Within r2SCAN+U (on a learned potential's structures, which DFT didn't relax again where its forces were small, with any size correction from that potential's own relaxations), NaLiMn2O5 (P-1) (ion: Li, by: vacancy, directions: 1) is found to have an activation energy for lithium vacancy hopping of 0.72 eV.
Within r2SCAN (on a learned potential's structures, which DFT didn't relax again where its forces were small, with any size correction from that potential's own relaxations), Li2GeO3 (P21/c) (ion: Li, by: vacancy, directions: 1) is found to have an activation energy for lithium vacancy hopping of 0.33 eV.